DFT results

When TiGeO4 (No. 82) is calculated with the Bethe-Salpeter equation (on r2SCAN's bands), the Eb^BSE (lowest singlet exciton) is 2.502 eV, the offset above S1 of the lowest singlet exciton that is not optically dark is 0.000 meV and the singlet–triplet exchange splitting of the lowest exciton is 193.2 meV.